Simulation summary

Formula  Symmetry  System  Theory  Result  experimental value
P  R-3m  pressure: 2 GPa  LDA  computed smallest direct gap 1.100 eV  P (black, Cmce) at ambient pressure: band gap = 0.31 eV (electrical and photoconductivity measurements)
Ca3ZnTaNbO9  P3m1  -  evGW0@r²SCAN  computed smallest direct gap 5.588 eV  -
ReMo2PtTe8  P2/m  -  rev-vdW-DF2+SOC  computed band gap 0.00 eV  -
CrZn3Se4  P-43m  collinear AFM, moments changing sign from one (001) plane to the next  GGA-PBEsol  net moment 0.00 μB per atom  -